Within HSE06 on r²SCAN geometries, an In atom (bonded to 5 O; 3.40 Å from the defect) at an O vacancy (charge 0; the missing O was bonded to 1 In, 1 Ga and 1 Zn; nearest metals Ga at 1.7 Å, Zn at 1.8 Å, In at 2.4 Å, Zn at 3.2 Å and In at 3.4 Å) in a-InGaZnO<sub>4</sub> (remark: such values missed their lab check, which had only other elements; a learned potential made the glass) is found to have a ¹¹⁵In NMR quadrupolar coupling parameter C_Q of 273 MHz.